First-principles data

At the r2SCAN molecular dynamics level, one impact of a neutral 25 eV Ar atom on β-Si3N4 (0001) face with 6.0 F/nm² plus 6.0 NH/nm² (impinging normally, impact parameters 0.15 Å (H, 0.7 Å above the top) and 0.52 Å (N, 0.2 Å below the top), slab 0 K) (remark: not checked against measurements; the slab is thin for this impact; one trajectory, not a mean) shows an E_kin(reflected Ar) of 2.45 eV, an Ar energy retention on reflection of 9.8 %, a θ_out of reflected Ar w.r.t. the surface normal of 21 degrees and an angular deflection of the scattered argon from its initial direction of 159 degrees.